DFT results

Calculations on Ni2Se [Cmcm] (+1% uniaxial strain along [001]) with PBEsol+DMFT yield a largest paramagnetic-state d-shell local moment at long times of 0.170 Bohr magnetons, a max. instantaneous d moment of 1.039 Bohr magnetons and a mass enhancement factor of 1.583.
With PET-OMat-S+D3(BJ) (machine-learned potential), we obtain for AgLiIn2Te4 (silver lithium indium telluride) [P1, No. 1] a Voigt–Reuss–Hill shear modulus of 10.26 GPa, an E_Hill of 27.70 GPa, a maximum zone-centre phonon frequency ω_max of the modelled cell of 388.4 cm-1, an E − E(I-4 ordering) of 29.54 meV per atom, an isotropic Poisson ratio (VRH) of 0.349 and a longitudinal wave velocity of the polycrystalline aggregate of 2.853 km s⁻¹.
With r2SCAN, we obtain for CoFeAs (cobalt iron arsenide) [F-43m, No. 216] (remark: doubtful) a total magnetic moment per atom of 0.4 Bohr magnetons per atom.
Calculations on YbGa2Al2 intermetallic [I4/mmm, No. 139] with SevenNet-l3i5 (machine-learned potential) yield a Voigt–Reuss–Hill shear modulus of 7.63 GPa, an E_Hill of 21.88 GPa, a C11 of 76.89 GPa, a C12 of 36.96 GPa, a C13 of 45.71 GPa and a C33 of 88.80 GPa.
With r2SCAN+D3(BJ), we obtain for Kr [P63/mmc, No. 194] (at 1 GPa) a conduction-band effective mass of 0.42 m_0. In experiments on Kr (solid, Fm-3m) at ambient pressure, the electron mass is 0.5 m_e (from Wannier series of methyl iodide impurity, impurity absorption spectra).
Calculations on Co5Ni3Pt2 intermetallic [Amm2, No. 38] with HSE06 yield a density of states N(E) averaged over approximately E_F ± 0.2 eV of 0.303 states/eV per atom, an electron spin polarization in an energy window around E_F of -31.60 % and a maximum site-projected spin moment of 2.223 Bohr magnetons.
With r2SCAN, we obtain for Sr2MgO2I2 [C2/m] a Voigt–Reuss–Hill shear modulus of 16.02 GPa, an E_Hill of 41.38 GPa, an isotropic Poisson ratio (VRH) of 0.292, a longitudinal wave velocity of the polycrystalline aggregate of 3.444 km s⁻¹ and a v_t (polycrystal) of 1.867 km s⁻¹.
With vdW-DF3-opt1, we obtain for ZnGa2O4 spinel (+0.8% uniaxial strain along [001]) a total energy per atom referenced to zero strain of 0.226 meV per atom and a tension-positive uniaxial stress of 1.111 GPa.
With WC, we obtain for TaNi3 intermetallic [Pm-3m, No. 221] an E_form of -0.2 eV/atom.
With PBEsol, we obtain for PdSn intermetallic [P21/m, No. 11] a density ρ of 10.06 g/cc, an average nearest-neighbor distance of 2.761 angstrom, an a of 3.391 angstrom, a lattice parameter b of 4.250 angstrom, a lattice parameter c of 5.426 angstrom and a conventional unit-cell parameter β of 108.1 degrees.
Calculations on Cs2KYBr6 (cesium potassium yttrium bromide) [P4/mmm, No. 123] (P4/mmm order with 67% unlike pairs) with SevenNet-0+D3(BJ) (machine-learned potential) yield an E − E(Fm-3m ordering) of 45.77 meV per atom.
With revTPSS, we obtain for Pt2B (platinum boride) [P4/mmm, No. 123] a density of states N(E) averaged over approximately E_F ± 0.4 eV of 0.284 states/eV per atom.